crystal & symmetry & case & method & remark & result \\
\hline
Sc₂Si₄O₁₁ & P1̄, no. 2 & -1.6% uniaxial deformation along [100] & r2SCAN+D3(BJ) & doubtful & hole mass (harmonic mean over directions) 5.522 m_e \\
Au₂WS₄ & I4̄2m, no. 121 & - & rev-vdW-DF2 & - & hole mass (harmonic mean over directions) 0.614 m_e; shear modulus (Hill average) 19.29 GPa; Young's modulus (Hill average) 47.88 GPa; elastic constant C11 111.4 GPa; elastic constant C12 19.50 GPa \\
In3Al3P4As2 & P3m1 & - & DFT (PBEsol) & - & hole mass (harmonic mean over directions) 0.237 m_e \\
alpha-GeSe & Pnma & +1.5% uniaxial strain along [010], other dimensions held & DFT-LDA & doubtful & hole mass (harmonic mean over directions) 1.584 m_e \\